{"formula": "ordered Al1.5Ga0.5O3", "sg": "R32, no. 155", "xc": "MACE-MPA-0 (machine-learned potential)", "formation energy [eV per atom]": -2.86}
{"formula": "lanthanum rhodium silicide (LaRhSi3)", "sg": "I4mm, no. 107", "xc": "PET-OMat-S (machine-learned potential)", "formation energy [eV per atom]": -0.84}
{"formula": "Ba2OBr2", "sg": "Ibam, no. 72", "xc": "vdW-DF-cx", "formation energy [eV per atom]": -2.86}
{"formula": "Bi2OSCl2", "sg": "P-4m2, no. 115", "xc": "SevenNet-l3i5 (machine-learned potential)", "formation energy [eV per atom]": -0.74}
{"formula": "Ni3Co5Si2Ge2", "sg": "Pmm2, no. 25", "xc": "DFT-r2SCAN", "remark": "doubtful: it includes the strain energy of another functional's geometry", "formation energy [eV per atom]": -0.20}
{"formula": "GaAlNP", "sg": "P3m1", "xc": "DFT-PBEsol", "formation energy [eV per atom]": -0.41}
{"formula": "HfZrSn2O8", "sg": "C2/m", "xc": "DFT-PBE", "formation energy [eV per atom]": -2.56}
{"formula": "niobium tungsten oxide (NbWO5)", "sg": "Amm2, no. 38", "xc": "DFT-PBEsol", "formation energy [eV per atom]": -2.39}
{"formula": "lead mercury tin selenide (Pb4HgSnSe6)", "sg": "P-3m1, no. 164", "xc": "LDA+SOC", "remark": "doubtful: it includes the strain energy of another functional's geometry", "formation energy [eV per atom]": -0.34}
{"formula": "ordered Sc0.625Al0.375N", "sg": "R-3m, no. 166", "xc": "DFT-PBEsol", "formation energy [eV per atom]": -1.76}
{"formula": "PbSi3C4", "sg": "P3m1, no. 156", "xc": "AM05", "formation energy [eV per atom]": 0.41}
{"formula": "nitratine (NaNO3)", "sg": "R-3c", "experiment": "formation enthalpy -467.9 kJ/mol (298 K)", "xc": "DFT-PBE", "formation energy [eV per atom]": -1.02}
{"formula": "Na6CS", "sg": "P-6m2, no. 187", "xc": "DFT-PBEsol", "formation energy [eV per atom]": 0.15}
{"formula": "HfTa2NbN4", "sg": "Cmmm", "xc": "DFT-PBE", "formation energy [eV per atom]": -1.13}
{"formula": "gallium germanide (GaGe)", "sg": "I-4m2, no. 119", "xc": "DFT-PBEsol", "formation energy [eV per atom]": 0.10}
{"formula": "cobalt iridium silicide (Co2IrSi6)", "sg": "Immm, no. 71", "xc": "DFT-r2SCAN", "remark": "doubtful: it includes the strain energy of another functional's geometry", "formation energy [eV per atom]": -0.44}
{"formula": "lead zinc selenide (PbZnSe2)", "sg": "P3m1, no. 156", "xc": "DFT-PBEsol", "formation energy [eV per atom]": -0.43}
{"formula": "SnPbCSe", "sg": "P3m1, no. 156", "xc": "rev-vdW-DF2", "formation energy [eV per atom]": 0.53}
{"formula": "lanthanum cobalt nickel phosphide (La2Co3Ni9P7)", "sg": "P-6, no. 174", "xc": "DFT-PBE", "formation energy [eV per atom]": -0.72}
{"formula": "Cu2TeBr2", "sg": "Pmmm", "xc": "rev-vdW-DF2", "formation energy [eV per atom]": -0.24}
{"formula": "MnFe2Co8Ni intermetallic", "sg": "Cmm2, no. 35", "xc": "SevenNet-l3i5 (machine-learned potential)", "formation energy [eV per atom]": 0.09}
{"formula": "Hg3Bi2 intermetallic", "sg": "P-3m1, no. 164", "xc": "PET-OMAD-S (machine-learned potential)", "remark": "doubtful: it relaxed to a cell whose proportions differ from the given one's by over 8%", "formation energy [eV per atom]": 0.04}
{"formula": "ordered Zn0.5Hg0.5S", "sg": "P-4m2, no. 115", "xc": "DFT-PBEsol", "formation energy [eV per atom]": -0.48}
{"formula": "ZrS2O6", "sg": "Pa-3, no. 205", "xc": "MACE-MPA-0 (machine-learned potential)", "formation energy [eV per atom]": -2.03}